Calculated properties

According to B2GP-PLYP-D3(BJ)//ωB97X-D3(BJ), gaseous AsH (name: arsenic monohydride) (remark: not checked against measurements) has a vertical ionization potential of 9.48 eV, an electron affinity (vertical) of 0.96 eV, an EA_adiab of 0.97 eV and a vertical detachment energy of the anion of 0.97 eV.
According to r2SCAN-D4//ωB97X-D3(BJ), gaseous FeF2(CO)4 (name: tetracarbonyldifluoroiron) (remark: not checked against measurements; a ground state's spin is unsure) has a vertical ionization potential of 9.32 eV, an adiabatic ionization energy of 9.43 eV, an electron affinity (vertical) of 1.15 eV and an AEA (anion rearranges) of 2.62 eV.
According to CCSD(T)//ωB97X-D3(BJ), gaseous Al(iPr)2 (name: diisopropylaluminium) (remark: not checked against measurements) has a vertical ionization potential of 6.67 eV, an electron affinity (vertical) of 0.84 eV, an EA_adiab of 1.16 eV and a vertical detachment energy of the anion of 1.39 eV.
According to PBE0-D3(BJ)//ωB97X-D3(BJ), gaseous GaOF (name: fluorooxogallium) (remark: not checked against measurements) has a vertical ionization potential of 10.67 eV, an adiabatic ionization energy of 10.44 eV, an electron affinity (vertical) of 0.96 eV, an EA_adiab of 1.76 eV and a vertical detachment energy of the anion of 2.79 eV.
According to r2SCAN-D4//ωB97X-D3(BJ), gaseous GeH2(NH2) (name: amidodihydridogermanium) (remark: not checked against measurements) has a vertical ionization potential of 7.83 eV, an adiabatic ionization energy of 6.97 eV, an electron affinity (vertical) of 0.51 eV, an EA_adiab of 1.29 eV and a vertical detachment energy of the anion of 2.09 eV.
At the PBE0-D3(BJ)//ωB97X-D3(BJ) level, gaseous PbMe4 (name: tetramethyllead) (remark: not checked against measurements) shows a vertical ionization potential of 8.86 eV and an adiabatic ionization energy of 8.02 eV.
At the ωB97M-V//ωB97X-D3(BJ) level, gaseous NF2Cl (name: chlorodifluoroamine) shows a vertical ionization potential of 12.06 eV.
According to ωB97M-V//ωB97X-D3(BJ), gaseous PGMEA (name: 1-methoxy-2-propyl acetate) has a vertical ionization potential of 9.91 eV.